Compound, Space group, Theory, Remark, net magnetic moment μ [Bohr magnetons per atom]
tungsten beryllium boride (WBeB), I41md, DFT (r2SCAN), -, 0.0
iron molybdenum oxide (Fe2MoO6), Pbcn, r2SCAN+U, -, 0.0
gallium titanium oxide (GaTi3O6), P-1, r2SCAN+U, -, 0.0
yttrium aluminum nitride (YAl4N5), Pmn21, DFT (r2SCAN), -, 0.0
BiCoGeO5, P-1, r2SCAN+U+rVV10, -, 0.0
NaHg4SbTe3, P-43m, DFT (r2SCAN), -, 0.0
Mg3Co9Si16O39(CN)F9, P1, r2SCAN+U, the magnetic order is undecided, 0.3
silver zinc ruthenium oxide (Ag2ZnRuO4), P2/c, DFT (r2SCAN), the magnetic order is undecided, 0.2
B2O3 (diboron trioxide), I213, r2SCAN+rVV10, -, 0.0
copper mercury oxide (CuHgO2), P41212, r2SCAN+U, -, 0.0
CoRh, P63/mmc, DFT (r2SCAN), -, 1.4
CuAlSn2O6, P42/mnm, r2SCAN+rVV10, -, 0.0
Cu3CrTe2S2, Cmm2, DFT (r2SCAN), -, 0.0
Sr2ZnI6, P21/c, DFT (r2SCAN), -, 0.0
barium gallium molybdenum sulfide (BaGa2MoS6), P21, DFT (r2SCAN), -, 0.0
Cr3BO6, Pnma, DFT (r2SCAN), the magnetic order is undecided, 0.0
platinum titanium germanide (Pt2TiGe), Imm2, DFT (r2SCAN), -, 0.0
manganese titanium iridium oxide (MnTiIrO6), Pna21, r2SCAN+U, -, 0.2
sodium bismuth technetium oxide (NaBiTc2O6), R32, SCAN, -, 0.0
silver platinum zirconium oxide (Ag2PtZrO5), Cmcm, DFT (r2SCAN), -, 0.0
zinc titanium oxide (Zn4TiO5), P21/c, r2SCAN+U, -, 0.0
scandium niobium oxide (ScNbO3), Cmc21, DFT (r2SCAN), -, 0.0
copper chromium oxide (Cu2CrO5), C2/c, DFT (r2SCAN), -, 0.0
nickel aluminum oxide (Ni2Al6O11), P-1, r2SCAN+U, -, 0.0
tantalum cobalt silicide (TaCoSi2), Cmce, DFT (r2SCAN), -, 0.0
cesium silver manganese chloride (Cs2AgMnCl6), I4/mmm, hybrid DFT (HSE06), -, 0.4
Ra3SrSi2O8, P-3m1, DFT (r2SCAN), -, 0.0
copper oxide (Cu11O5), P-1, DFT (r2SCAN), -, 0.0
AlSiTe3, P-31m, DFT (r2SCAN), -, 0.0
copper zinc oxide (CuZn3O3), P21212, DFT (r2SCAN), -, 0.0
RbAu, Cmcm, DFT (r2SCAN), -, 0.0
sodium lead promethium oxide (NaPb3PmO5), Pmma, DFT (r2SCAN), 4f moments left out, 0.0